Simulation summary

When GaSnTe2 (space group P4/mmm) is calculated with vdW-DF-cx (remark: without LO-TO splitting), the highest zone-center phonon is 102 cm⁻¹.

When ordered Hg0.5Zn0.5Se (space group R3m, rhombohedral) is calculated with Stillinger-Weber (force field) (remark: without LO-TO splitting), the highest zone-center phonon is 317 cm⁻¹.

We ran PBEsol on BiHgCaF (space group P4/nmm, tetragonal) (remark: without LO-TO splitting) and found that its highest zone-center phonon is 203 cm⁻¹.

We ran SevenNet-l3i5 (machine-learned potential) on Sr2H2ClBr (space group P4mm, tetragonal) (shear strain of +6.75% between the [110] and [001] directions) (remark: without LO-TO splitting) and found that its highest zone-center phonon is 1069 cm⁻¹.